DFT results

1. Au2Pb [Fd-3m], -0.8% (001) biaxial strain: r2SCAN meta-GGA (remark: doubtful: the k-mesh, or the interpolation on it, may be too coarse) crystal density 15.42 g/cc, strain along the (001) plane normal 1.002 %